Calculated properties

a free-standing (101) film of 6 cation layers cut from tetragonal (P42/nmc) ZrO2, indexed on a 3.6 × 3.6 × 5.2 Å cell, with 2 H2O taken up on each face, doped with 2 Y for Zr and 1 O vacancy per 45 Å² cell, dopants in the outermost cation layer; one-shot HSE06 on r2SCAN+rVV10 orbitals and geometries (remark: the same calculation in r2SCAN+rVV10 missed its lab check); energy of segregation from the film centre (negative if exothermic) -0.575 eV per Y
unsupported 6-cation-layer slab model of the rutile (P42/mnm) GeO₂ (110) surface, 2×1 surface cell, unpassivated surfaces, 2 Y_Ge and 1 V_O per 36 Å² supercell, dopants in the first (outermost) cation layer; r2SCAN on r2SCAN+rVV10 geometries (remark: the same calculation in r2SCAN+rVV10 missed its lab check); energy of segregation from the film centre (negative if exothermic) -1.283 eV per Y